First-principles data

gaseous GaF3(NCMe)⁺, doublet, cation of: (acetonitrile)trifluorogallium | ωB97X-D3(BJ) | largest ∠F–Ga–N: 114 °